First-principles data

## (10-14)-oriented Ag2Nb4O11 surface (R-3c, No. 167), terminated by 2 O, with Nb2O beneath, from the bulk band edges
DFT-HSE06 results
ionisation energy: 7.57 eV

## (102)-oriented Ba3BPS7 surface (Pnma, No. 62), terminated by 2 S, with Ba2S2 beneath, from the bulk band edges
r2SCAN+rVV10 results
ionisation energy: 5.02 eV

## (021)-oriented Rb2UF6 surface (Cmcm, No. 63), F-terminated, with Rb and 2 F beneath, from the bulk band edges
DFT-HSE06 results
ionisation energy: 5.28 eV

## (112)-oriented AgPtF6 surface (P-1, No. 2), F-terminated, with F and 4 F beneath, from the bulk band edges
DFT-r2SCAN results
ionisation energy: 8.31 eV

## BaCoF4 (Cc), (010) surface, ending in F over F and Ba, from the bulk band edges
DFT-HSE06 results
ionisation energy: 6.94 eV

## (0001)-oriented Cs3Cr2Cl9 surface (P63/mmc, No. 194), Cs-terminated, with 3 Cl beneath, from the bulk band edges
DFT-HSE06 results
ionisation energy: 7.52 eV

## Ca6FeN5 (P63/mcm), (10-12) surface, ending in Ca over N, Ca, N, Ca and N, from the bulk band edges
DFT-r2SCAN results
ionisation energy: 1.91 eV

## (21-30)-oriented hexagonal LaPO4 surface, terminated by O (out of La2P2O2), with LaPO3 (out of LaPO6), O, LaPO2 (out of La2P2O2), O, LaPO5 (out of LaPO6) and O beneath, from the bulk band edges
DFT-r2SCAN results
ionisation energy: 7.58 eV

## (010)-oriented α-Cu3(AsO4)2 surface (P21/c, No. 14), terminated by 2 O, with Cu beneath, from the bulk band edges
DFT-HSE06 results
ionisation energy: 8.19 eV

## (201)-oriented ZnAl4O7 surface (C2/c, No. 15), Al-terminated, with O, Al and 2 O beneath, from the bulk band edges
DFT-HSE06 results
ionisation energy: 8.40 eV

## (111)-oriented cubic double perovskite Ba2YBiO6 surface, terminated by half a plane of Bi, with BaO3 beneath, from the bulk band edges
DFT-r2SCAN results
ionisation energy: 4.86 eV

## (0001)-oriented Ba3Sc4O9 surface (R-3m, No. 166), Sc-terminated, with 3 O beneath, from the bulk band edges
DFT-HSE06 results
ionisation energy: 2.79 eV

## (10-10)-oriented BaZnMnF6 surface (P312, No. 149), terminated by 2 F, with Mn beneath, from the bulk band edges
DFT-HSE06 results
ionisation energy: 6.60 eV

## (10-11)-oriented MgPdF6 surface (R-3, No. 148), terminated by half a plane of Mg, with F beneath, from the bulk band edges
DFT-r2SCAN results
ionisation energy: 10.09 eV

## (10-10)-oriented Ba2Zn2O2TeSe surface (P3m1, No. 156), terminated by half a plane of Zn2O2, with BaSe beneath, from the bulk band edges
DFT-HSE06 results
ionisation energy: 4.47 eV

## (100)-oriented DyCuW2O8 surface (P-1, No. 2), terminated by half a plane of CuO2, with O beneath, from the bulk band edges
DFT-r2SCAN results
remark: 4f levels left out
ionisation energy: 5.84 eV